Computed values

a-SiO₂ with 4.1 F/nm², etch step (*O)2SiF2 + F(g) → (*O)SiF3 + *O• (F• breaking the Si-O back bond, from the Si side), initial bond lengths at one Si site: Si–F 1.56 and 1.58 Å, Si–O 1.60 and 1.61 Å, cell area 1.45 nm² by RPBE//r2SCAN+rVV10 (remark: r2SCAN+rVV10 missed its lab check on barriers; one patch of a glass that a learned potential made; one site of one small amorphous model; semilocal DFT tends to lower or remove radicals' barriers; the saddle covers only a later part of the step; the surface is metastable, as it has a lower form) → activation barrier from the start of the path 0.09 eV, energy of the TS referenced to the separated reactants -0.42 eV, effective barrier, defined as the largest rise from any state to a later state 0.09 eV